formula  space group  theory  states at the Fermi level per eV per atom of its element (Zn 3d)
Mg<sub>2</sub>Zn intermetallic  P6<sub>2</sub>22, No. 180  DFT (r2SCAN)  0.006